We ran r2SCAN on full-Heusler Co$_{2}$FeAl and found that its magnetic moment is 1.25 μ_B/atom. In the lab, it shows a saturation moment per atom of 1.38 μB (at 4.2 or 5 K).
We ran r2SCAN on Li$_{25}$PdTe$_{13}$ in Pmmm, No. 47 and found that its bulk modulus K is 28 GPa.
When FrHgSb in P63/mmc is calculated with r2SCAN+rVV10, the mass density is 7.42 g/cc, the energy relative to the most stable decomposition products is -50 meV/atom and the Fermi-level density of states is 0.03 per eV per atom.
When BPN$_{2}$ in Pmn2$_{1}$, No. 31 is calculated with r2SCAN, the bulk modulus K is 198 GPa.